| Compound | Space group | experiment | Functional | Result |
|---|---|---|---|---|
| CsBiBrF3 | C2/m | - | r2SCAN shifted to the HSE06 gap + spin-orbit coupling | refractive index at long wavelengths 1.79; electronic permittivity 3.21; refractive index at 589 nm 1.84; birefringence at long wavelengths 0.099; birefringence at 589 nm 0.120; Abbe number 21 |
| KGe₂Cl₅ | I4/mcm | - | r2SCAN+rVV10 shifted to the HSE06 gap | refractive index at long wavelengths 2.01; electronic permittivity 4.04; refractive index at 589 nm 2.09; birefringence at long wavelengths 0.047; birefringence at 589 nm 0.081; Abbe number 17 |
| TlCu₂HfBr₈ | P1̄ | - | r2SCAN+rVV10 shifted to the HSE06 gap | refractive index at long wavelengths 2.39; electronic permittivity 5.70; refractive index at 589 nm 1.94; birefringence at long wavelengths 0.439; birefringence at 589 nm 0.653; onset of direct absorption at 1 per μm 0.95 eV |
| Ba₂Ag₂ZnO₂Se₂ | Cmce | - | r2SCAN shifted to the HSE06 gap | refractive index at long wavelengths 2.45; electronic permittivity 6.02; refractive index at 589 nm 2.70; birefringence at long wavelengths 0.097; birefringence at 589 nm 0.053; onset of direct absorption at 1 per μm 2.07 eV |
| Cs₃AlF₆ | R3̄ | - | r2SCAN shifted to the HSE06 gap | refractive index at long wavelengths 1.49; electronic permittivity 2.22; refractive index at 589 nm 1.50; birefringence at long wavelengths 0.000; birefringence at 589 nm 0.000; Abbe number 91 |
| KBiGeS3 | P21/m | - | r2SCAN shifted to the HSE06 gap + spin-orbit coupling | refractive index at long wavelengths 2.95; electronic permittivity 8.68; refractive index at 589 nm 3.64; birefringence at long wavelengths 0.689; birefringence at 589 nm 1.551; onset of direct absorption at 1 per μm 1.50 eV |
| C₁₆H₁₈Cl₂N₂O₁₀Pd | P1̄ | - | r2SCAN+rVV10 shifted to the HSE06 gap | refractive index at long wavelengths 1.73; electronic permittivity 2.99; refractive index at 589 nm 1.77; birefringence at long wavelengths 0.253; birefringence at 589 nm 0.274; Abbe number 27 |
| MgTi2O4 | P1 | - | r2SCAN+U shifted to the HSE06 gap | refractive index at long wavelengths 2.15; electronic permittivity 4.62; refractive index at 589 nm 2.49; birefringence at long wavelengths 0.052; birefringence at 589 nm 0.131; onset of direct absorption at 1 per μm 1.73 eV |
| ErMn₂O₅ | Pbam | - | r2SCAN+U shifted to the HSE06 gap | refractive index at long wavelengths 2.26; electronic permittivity 5.11; refractive index at 589 nm 2.36; birefringence at long wavelengths 0.173; birefringence at 589 nm 0.187; Abbe number 17 |
| NaIF₆ | R3̄ | - | r2SCAN shifted to the HSE06 gap + spin-orbit coupling | refractive index at long wavelengths 1.62; electronic permittivity 2.64; refractive index at 589 nm 1.66; birefringence at long wavelengths 0.003; birefringence at 589 nm 0.001; Abbe number 23 |
| TlI3 | R-3m | - | r2SCAN+rVV10 shifted to the HSE06 gap | refractive index at long wavelengths 2.55; electronic permittivity 6.52; refractive index at 589 nm 3.23; birefringence at long wavelengths 1.323; birefringence at 589 nm 2.040; onset of direct absorption at 1 per μm 1.91 eV |
| Na₂CdSe₂ | P3m1 | - | r2SCAN+rVV10 shifted to the HSE06 gap | refractive index at long wavelengths 2.31; electronic permittivity 5.35; refractive index at 589 nm 2.49; birefringence at long wavelengths 0.051; birefringence at 589 nm 0.007; onset of direct absorption at 1 per μm 1.57 eV |
| bradaczekite (NaCu₄(AsO₄)₃) | - | NaCu4(AsO4)3 (phase not stated): refractive index = 1.92 (at 589 nm, middle principal value) | r2SCAN shifted to the HSE06 gap | refractive index at long wavelengths 1.86; electronic permittivity 3.47; refractive index at 589 nm 1.91; birefringence at long wavelengths 0.193; birefringence at 589 nm 0.227; Abbe number 24 |
| Gd₅AgS₈ | I4̄ | - | r2SCAN shifted to the HSE06 gap | refractive index at long wavelengths 2.71; electronic permittivity 7.37; refractive index at 589 nm 2.92; birefringence at long wavelengths 0.009; birefringence at 589 nm 0.027; onset of direct absorption at 1 per μm 2.81 eV |
| KMn₂InCl₈ | C2/m | - | r2SCAN+U+rVV10 shifted to the HSE06 gap | refractive index at long wavelengths 1.77; electronic permittivity 3.14; refractive index at 589 nm 1.81; birefringence at long wavelengths 0.041; birefringence at 589 nm 0.047; Abbe number 30 |
| C6H6N4O4 | P-1 | - | r2SCAN+rVV10 shifted to the HSE06 gap | refractive index at long wavelengths 2.10; electronic permittivity 4.40; refractive index at 589 nm 2.39; birefringence at long wavelengths 1.035; birefringence at 589 nm 1.535; onset of direct absorption at 1 per μm 2.38 eV |
| MgZnSe₂ | Pna2₁ | - | r2SCAN+rVV10 shifted to the HSE06 gap | refractive index at long wavelengths 2.26; electronic permittivity 5.12; refractive index at 589 nm 2.37; birefringence at long wavelengths 0.017; birefringence at 589 nm 0.020; Abbe number 15 |
| SrCaPb₂Br₈ | P2/m | - | r2SCAN+rVV10 shifted to the HSE06 gap | refractive index at long wavelengths 1.97; electronic permittivity 3.86; refractive index at 589 nm 2.03; birefringence at long wavelengths 0.047; birefringence at 589 nm 0.053; Abbe number 19 |
| CsRb₂Ge₂Br₇ | C2/m | - | r2SCAN+rVV10 shifted to the HSE06 gap | refractive index at long wavelengths 2.23; electronic permittivity 4.97; refractive index at 589 nm 2.44; birefringence at long wavelengths 0.204; birefringence at 589 nm 0.272; onset of direct absorption at 1 per μm 1.61 eV |
| Cu₂BeGeS₄ | I4̄2m | - | r2SCAN shifted to the HSE06 gap | refractive index at long wavelengths 2.65; electronic permittivity 7.03; refractive index at 589 nm 2.95; birefringence at long wavelengths 0.127; birefringence at 589 nm 0.241; onset of direct absorption at 1 per μm 1.66 eV |
| CaGeVO5 | C2/c | - | r2SCAN+U shifted to the HSE06 gap | refractive index at long wavelengths 2.04; electronic permittivity 4.14; refractive index at 589 nm 2.12; birefringence at long wavelengths 0.282; birefringence at 589 nm 0.368; onset of direct absorption at 1 per μm 2.72 eV |
| Li2TlBiCl6 | R-3 | - | r2SCAN shifted to the HSE06 gap + spin-orbit coupling | refractive index at long wavelengths 1.93; electronic permittivity 3.71; refractive index at 589 nm 2.02; birefringence at long wavelengths 0.010; birefringence at 589 nm 0.015; Abbe number 13 |
| Cu₂AlCrO₄ | P3̄m1 | - | r2SCAN+U shifted to the HSE06 gap | refractive index at long wavelengths 2.27; electronic permittivity 5.16; refractive index at 589 nm 2.38; birefringence at long wavelengths 0.224; birefringence at 589 nm 0.287; Abbe number 15 |
| ZrTaO₄ | I4₁md | - | r2SCAN shifted to the HSE06 gap | refractive index at long wavelengths 4.24; electronic permittivity 18.0; refractive index at 589 nm 1.09; birefringence at long wavelengths 1.222; birefringence at 589 nm 0.638; onset of direct absorption at 1 per μm 0.83 eV |
| Cs3Rb2CeF9 | P-3m1 | - | r2SCAN shifted to the HSE06 gap | refractive index at long wavelengths 1.45; electronic permittivity 2.10; refractive index at 589 nm 1.46; birefringence at long wavelengths 0.014; birefringence at 589 nm 0.015; Abbe number 57 |
| FeAl₂I₈ | C2/m | - | r2SCAN+U+rVV10 shifted to the HSE06 gap | refractive index at long wavelengths 2.04; electronic permittivity 4.15; refractive index at 589 nm 2.11; birefringence at long wavelengths 0.080; birefringence at 589 nm 0.103; Abbe number 19 |
| irarsite (IrAsS) | P2₁3 | - | r2SCAN shifted to the HSE06 gap | refractive index at long wavelengths 3.56; electronic permittivity 12.7; refractive index at 589 nm 3.95; onset of direct absorption at 1 per μm 2.90 eV; theoretical onset above band gap 0.44 eV; onset of direct absorption at 10 per μm 3.08 eV |
| GaPaS₄ | I4₁/amd | - | r2SCAN shifted to the HSE06 gap | refractive index at long wavelengths 2.91; electronic permittivity 8.49; refractive index at 589 nm 3.84; birefringence at long wavelengths 0.160; birefringence at 589 nm 0.103; onset of direct absorption at 1 per μm 1.86 eV |
| C13H11BrO2S | P-1 | - | r2SCAN+rVV10 shifted to the HSE06 gap | refractive index at long wavelengths 1.83; electronic permittivity 3.36; refractive index at 589 nm 1.89; birefringence at long wavelengths 0.135; birefringence at 589 nm 0.150; Abbe number 21 |
| Gd₃(SeO₃)₄F | P6₃mc | - | r2SCAN shifted to the HSE06 gap | refractive index at long wavelengths 1.78; electronic permittivity 3.18; refractive index at 589 nm 1.81; birefringence at long wavelengths 0.002; birefringence at 589 nm 0.004; Abbe number 43 |
| Cs2Ca2Si3O9 | Pc | - | r2SCAN shifted to the HSE06 gap | refractive index at long wavelengths 1.62; electronic permittivity 2.62; refractive index at 589 nm 1.63; birefringence at long wavelengths 0.007; birefringence at 589 nm 0.007; Abbe number 62 |
| ZnNiMnO4 | P4122 | - | r2SCAN+U shifted to the HSE06 gap | refractive index at long wavelengths 2.31; electronic permittivity 5.32; refractive index at 589 nm 2.45; birefringence at long wavelengths 0.034; birefringence at 589 nm 0.049; onset of direct absorption at 1 per μm 3.11 eV |